Computed values

r2SCAN on r2SCAN+rVV10 geometries predicts that a surface Hf atom (bonded to 6 O, and to O of the adsorbate; 1.6 Å below the adsorbate-free surface's top heavy atom; one of 2 alike) beside the adsorbed product of the step O-H* + Hf(OMe)4 → O-Hf(OMe)3* + MeOH on surface-hydroxylated m-HfO2(-111) (2.3 OH_t and 2.3 OH_br per nm²) (adsorbed at an areal density of 0.76/nm²) (remark: the product may have lower forms) has a ground-state QTAIM charge of Hf of 2.67 e and a Bader charge on core-ionised Hf, counting the hole's positive charge of 2.83 e.